In2GaAlN4 (Pm); PBEsol; lattice constant a: 5.417 Å; lattice constant b: 3.317 Å; lattice constant c: 5.806 Å
Na3Li3Cl4I2 (P2/m), (110) slab, slab thickness = 10.4 Å; PBEsol; electron affinity: 2.53 eV